Calculated properties

HSE06 gives monoclinic In4Ge(PF6)4Cl2 (C2) a calculated E_g^dir of 5.20 eV. r2SCAN, intrinsic part, bands filled at 300 K predicts that cubic PaRe2Ge (Fm-3m) has an intrinsic spin Hall conductivity calculated with r²SCAN of 10 ħ/e S/cm and a r2SCAN spin Hall conductivity with spin polarization parallel to the spin current of 0 ħ/e S/cm. Boltzmann equation in r2SCAN+rVV10 predicts that orthorhombic Cs2Cd3Te4 (Ibam) (temperature: 300) has a κ_l,avg (300 K, phonon BTE, r2SCAN) of 0.53 W m-1 K-1, a lattice thermal conductivity along the least conductive direction at 300 K (BTE, r2SCAN) of 0.45 W m-1 K-1, a lattice thermal conductivity anisotropy ratio κ_max/κ_min at 300 K (BTE, r2SCAN) of 1.34, a mean relative phonon linewidth at 300 K (dispersion-corrected r2SCAN) of 3.7 % and a relative coherence contribution to the lattice thermal conductivity at 300 K (dispersion-corrected r2SCAN) of 19 %. r2SCAN's bands fitted to HSE06's (with spin-orbit coupling) gives monoclinic lead disulfide (P2) (temperature: 300, bands: hse06, carriers: holes, doping: 19) an energy gap E_g of the band structure used, at the HSE06+SOC level of 0.79 eV. r2SCANh predicts that triclinic ZnMo3Se4 (P1) has a calculated bandgap of 1.50 eV. perturbation theory (r2SCAN) predicts that orthorhombic Sn2As3P (Pbam) has an AMSET input high-frequency relative permittivity of 13.7. r²SCAN gives orthorhombic KInSb4 (Pnma) a volume of 35.9 A^3/atom. r2SCAN+rVV10 gives BiAlSe2 (R-3m) a shear modulus μ of 22 GPa and an E of 60 GPa. r²SCAN gives TiRhBe2 (Fm-3m) a volume of 11.3 A^3/atom. r2SCAN+rVV10 predicts that cubic Y4SbTe3 (Pm-3m) has a volume of 29.1 A^3/atom. r2SCAN+rVV10 gives a tetragonal In3SbSe2(112) slab (I4/mmm) a specific surface energy of 0.51 J m⁻². r²SCAN gives a hexagonal WTc3(10-10) slab (P6_3/mmc) a specific surface energy of 2.51 J m⁻². r²SCAN predicts that tetragonal SrAl3Si (I4mm) has an E_f of -0.26 eV atom⁻¹. r²SCAN gives KSc2InS4 (P2/m) an E_f of -1.77 eV atom⁻¹. PBEsol predicts that tetragonal LiCa3La3Mg6Au8Te6 (P4/nmm) has a volume of 23.7 A^3/atom. Boltzmann equation in PET-OMat, on a structure that the potential relaxed and DFT didn't predicts that tetragonal K10Ni4CoO10 (I4/m) (temperature: 300) has an average lattice thermal conductivity at 300 K from the Boltzmann transport equation with a machine-learned potential of 1.82 W m-1 K-1, a MLIP-BTE lattice thermal conductivity κ_L in the best-conducting direction at 300 K of 2.35 W m-1 K-1, a Boltzmann-transport lattice thermal conductivity κ_l along the poorest-conducting direction at 300 K from a machine-learned force field of 1.55 W m-1 K-1, a ratio of κ_L along the most conductive direction to that along the least conductive at 300 K (Boltzmann transport, ML interatomic potential) of 1.51, a directionally averaged lattice thermal conductivity κ_L of the isotopically pure crystal at 300 K from the phonon BTE with an ML potential of 1.82 W m-1 K-1 and a mean relative phonon linewidth at 300 K (BTE, machine-learning potential) of 6.32 %.